DFT results

1. SnGe5Si2 (P3m1), Tl substituting for Sn, 1 in 4: PBE lattice constant a 4.069 Å, length of lattice vector c 13.57 Å, average nearest-neighbor distance at the 4-coordinate dopant site 2.643 Å, lattice volume change on a per-atom basis 0.000 %
2. Zr2InC MAX phase, substitutional gallium impurity at the indium site (Ga_In), 1 of 8 replaced: PBEsol ΔE_sub 0.1 eV
3. ZrGe2SiO8 (Cmmm), (100) surface, 9.3 Å film: PBEsol calculated band gap 1.0 eV
4. Sc2GaN3 (I4/mmm), Zn substituting for Ga, 1 in 5: vdW-DF-cx (remark: doubtful: it includes the strain energy of another functional's geometry) ΔE_sub 1.0 eV
5. CrTi5ZrN7 (I4mm), Fe substituting for Ti (site 5 of 5), 20% Fe: PBEsol lattice constant a 3.006 Å, length of lattice vector c 29.38 Å, average nearest-neighbor distance at the 6-coordinate dopant site 2.076 Å, lattice volume change on a per-atom basis -1.532 %
6. PdNi2 (P-3m1, No. 164), (11-20)-oriented surface, film thickness 6.6 Å: PBE average distance from each atom to its closest neighbor 2.442 Å, vertical distance between the film's topmost and bottommost nuclei 5.492 Å, shortest nearest-neighbor distance 2.372 Å
7. SnPb3Te4 (Pm-3m, No. 221): r²SCAN+rVV10 arithmetic mean of the Voigt and Reuss shear moduli 28.11 GPa, E_VRH 69.88 GPa, ω_max(Γ) of the simulation cell 82.16 cm-1, ν (Hill average) 0.243, vL (polycrystal) 3.274 km/s, vt (polycrystal) 1.908 km/s
8. Zn4Sn2SiGeN8 (P1, No. 1): revTPSS hole conductivity effective mass (directional harmonic mean) 0.407 m0
9. Cs4SnS4 (P-43m): PBE (remark: doubtful: it includes the strain energy of another functional's geometry) heat of formation -0.9 eV/atom
10. PtNiGeSi (P21/m): MACE-MPA-0 (machine-learned potential) arithmetic mean of the Voigt and Reuss shear moduli 56.85 GPa, E_VRH 150.9 GPa, ν (Hill average) 0.328, vL (polycrystal) 4.683 km/s, vt (polycrystal) 2.371 km/s, θD from the mean sound velocity 324.1 K
11. C49 hafnium disilicide (Cmcm, No. 63), (001)-oriented surface, film thickness 3.6 Å: PBEsol vacuum work function 4.4 eV; vs lab value: HfSi2 (Cmcm): work function 4.51 eV (298 K)
12. ScAlTaNbO8 (Cm, No. 8): LDA average volume per atom 12 A^3/atom
13. Rh5PtB6 (R32), neutral Rh vacancy (site 1 of 2), 24-atom cell, from the pure elements: PBE (remark: doubtful: it includes the strain energy of another functional's geometry) ΔEf 2.3 eV
14. ordered In0.5Ga0.5Se (P6_3mc, No. 186), ultrathin sheet, number of layers: 3: HSE06@PBE calculated smallest direct gap 1.444 eV
15. Na5H7Se4O18 (P-1, No. 2), substitutional tellurium impurity at the selenium site (Te_Se) (site 1 of 2), 1 of 4 replaced: HSEsol calculated largest spacing between adjacent energy levels near the Fermi level 4.285 eV, calculated occupied-unoccupied gap 4.285 eV
16. WMo2Si6 (C222, No. 21), (001)-oriented surface, film thickness 13.2 Å: PBE (remark: doubtful: it includes the strain energy of another functional's geometry) surface energy σ 2.0 J m-2